Computed values

Na3TeO3F3 in P21 by a learned potential, on a structure that the potential relaxed and DFT didn't → V$_{MLIP}$ (MLIP-relaxed geometry, not DFT-relaxed) 12.90 Å^3/atom, MLIP formation energy (MLIP-relaxed structure, no DFT relaxation) -2.118 eV atom⁻¹, energy relative to competing phases from a machine-learning potential, on a geometry optimized with the potential but not with DFT 68 meV per atom
cubic VNa$_{3}$S$_{4}$ in I-43m by r2SCAN, of the electrons alone, at long wavelengths → optical anisotropy Δn 0.000, optical index n 2.351
monoclinic HgSb$_{2}$S$_{4}$ in C2/m by r2SCAN+rVV10 → calculated lowest direct bandgap 1.36 eV
Ba2NiIrBr in P-6m2 by GGA-PBEsol → intrinsic resistivity at 300 K 96 μΩ·cm